Formula  Symmetry  Method  Remark  Energy relative to the composition-weighted average of LaNbO$_{4}$ and LuNbO$_{4}$ in their Cmc21 forms [meV per atom]
LaLuNb2O8  Cm  r2SCAN+D3(BJ)-ATM  doubtful: it includes the strain energy of another functional's geometry  10.78